Computed values

We ran transition-state theory on r2SCAN+rVV10 on the reaction Mo(CO)2(NO)* + H2 → MoH(CO)2(NO)* + H* (with that H on an atom that held the fragment) on amorphous WO3 with 4.1 OH per nm² (a model of tungsten's native oxide), carrying the product of O-H* + Mo(MeCp)(CO)2(NO) → O-Mo(CO)2(NO)* + MeCpH (10 Pa gas pressure, 1.46 nm² cell) (remark: not checked against measurements; a lower path may exist; includes a rearrangement of the surface; one patch of a glass that a learned potential made; the path was followed in a higher electronic state; the precursor's own reaction is doubtful; with estimated vibrations) and found that its log10 of the first-order pre-exponential factor for reaction of the adsorbed species in s⁻¹ at 250 °C is 15.3 and its log10 of the surface reaction rate constant relative to the adsorbed state, k in s⁻¹, T = 250 °C is 1.3. We ran transition-state theory on r2SCAN+rVV10 on the reaction Hf(MeCp)2Me2 → Hf(MeCp)Me2* + MeCp* (Hf(MeCp)2Me2 = dimethylbis(methylcyclopentadienyl)hafnium) on bare Mo(110) (1.12 nm² cell, gas at 10 Pa) (remark: this method missed its lab check on sticking probabilities; a higher saddle may lie on the way; crowded by its periodic images; the adsorbed molecule has a nearly broken bond; the saddle covers only part of the step; the saddle may be that of another motion; with estimated vibrations) and found that its log10 of the first-order pre-exponential factor for reaction of the adsorbed species in s⁻¹ at 250 °C is 12.8 and its log10 of the surface reaction rate constant relative to the adsorbed state, k in s⁻¹, T = 250 °C is 12.0. We ran transition-state theory on r2SCAN+rVV10 on the reaction Hf(MeCp)2Me2 → Hf(MeCp)Me2* + MeCp* (Hf(MeCp)2Me2 = dimethylbis(methylcyclopentadienyl)hafnium) at a full inhibitor layer of acetic acid (bound by AcOH → C2H3O2* + ½ H2; 7.4 per nm²) on bare W(110) (1.48 nm² cell, gas at 10 Pa) (remark: not checked against measurements; a surface atom is drawn up, over an unknown barrier; from a constrained structure, not a true saddle; the inhibitors move aside, over an unknown barrier; with estimated vibrations) and found that its log10 of the first-order pre-exponential factor for reaction of the adsorbed species in s⁻¹ at 250 °C is 11.3 and its log10 of the surface reaction rate constant relative to the adsorbed state, k in s⁻¹, T = 250 °C is -80.1. We ran transition-state theory on r2SCAN+rVV10 on the reaction Hf(OiPr)4 → C12H27HfO4* + H* (by C-H scission; Hf(OiPr)4 = tetraisopropoxohafnium) at a full inhibitor layer of aniline (bound by aniline → C6H6N* + ½ H2; 5.4 per nm²) on Cu(111) (clean surface) (10 Pa gas pressure, 1.48 nm² cell) (remark: not checked against measurements; a higher saddle may lie on the way; a surface atom is drawn up, over an unknown barrier; an unconfirmed saddle; the inhibitors move aside, over an unknown barrier; with estimated vibrations) and found that its log10 of the first-order pre-exponential factor for reaction of the adsorbed species in s⁻¹ at 250 °C is 12.5, its log10 of the surface reaction rate constant relative to the adsorbed state, k in s⁻¹, T = 250 °C is -11.9, its log10 of the backward rate constant (s⁻¹) at 250 °C is 8.7 and its decadic logarithm of the reaction probability per incident molecule at 250 °C is -25.1. When the reaction Ru(tmm)(CO)3 → C7H5O3Ru* + H* (by C-H scission, and then H2O leaves to the gas; Ru(tmm)(CO)3 = tricarbonyl(trimethylenemethane)ruthenium) at a full inhibitor layer of butylphosphonic acid (bound by BuPO3H2 → PC4H10O3* + H*; 2.8 per nm²), less one molecule per cell, on w-CoO(0001) with a bridging OH density of 5.7 × 10¹⁴ cm⁻² (Co native oxide model) (10 Pa gas pressure, 1.40 nm² cell) is calculated with transition-state theory on r2SCAN+rVV10 (remark: not checked against measurements; from a constrained structure, not a true saddle; the highest top is that of the by-product's leaving; the true top may be higher; with estimated vibrations), the log10 of the first-order pre-exponential factor for reaction of the adsorbed species in s⁻¹ at 250 °C is 12.5 and the log10 of the surface reaction rate constant relative to the adsorbed state, k in s⁻¹, T = 250 °C is -3.6. When the reaction Ru(cymene)(chd) → Ru(chd)* + cymene* (Ru(cymene)(chd) = (1,3-cyclohexadiene)(p-cymene)ruthenium) at a full inhibitor layer of butanethiol (bound by BuSH → C4H9S* + ½ H2; 5.6 per nm²) on clean TiN(100) (10 Pa gas pressure, 1.78 nm² cell) is calculated with transition-state theory on r2SCAN+rVV10 (remark: not checked against measurements; a structure isn't fully relaxed; a surface atom is drawn up, over an unknown barrier; from a constrained structure, not a true saddle; its electronic state is in doubt; the reference layer relaxed to a lower form; the top may be a constrained point on the way into the layer; with estimated vibrations), the log10 of the first-order pre-exponential factor for reaction of the adsorbed species in s⁻¹ at 250 °C is 12.6 and the log10 of the surface reaction rate constant relative to the adsorbed state, k in s⁻¹, T = 250 °C is -69.9. We ran transition-state theory on r2SCAN+rVV10 on the reaction Hf(MeCp)2Me(OMe) → Hf(MeCp)2(OMe)* + Me* (Hf(MeCp)2Me(OMe) = methoxo(methyl)bis(methylcyclopentadienyl)hafnium) on a-Al2O3 with 7.2 F/nm² (10 Pa gas pressure, 2.22 nm² cell) (remark: this method missed its lab check on sticking probabilities; a lower path may exist; a structure isn't fully relaxed; one patch of a glass that a learned potential made; the slab has a lower form; with estimated vibrations) and found that its log10 of the first-order pre-exponential factor for reaction of the adsorbed species in s⁻¹ at 250 °C is 13.2 and its log10 of the surface reaction rate constant relative to the adsorbed state, k in s⁻¹, T = 250 °C is -3.5. When the reaction [C6H5FN]* + HfCl4 → Cl* + [C6H5FN]HfCl3 at a full inhibitor layer of FC6H4NH2 (bound by FC6H4NH2 + OH* → C6H5NF* + H2O; 3.3 per nm²) on amorphous HfO2 with 6.7 OH per 100 Å² of surface (10 Pa gas pressure, 1.19 nm² cell) is calculated with transition-state theory on r2SCAN+rVV10 (remark: not checked against measurements; from a constrained structure, not a true saddle; one patch of a glass that a learned potential made; the constraint may raise the top; with estimated vibrations), the log10 of the first-order pre-exponential factor for reaction of the adsorbed species in s⁻¹ at 250 °C is 13.1 and the log10 of the surface reaction rate constant relative to the adsorbed state, k in s⁻¹, T = 250 °C is 6.8.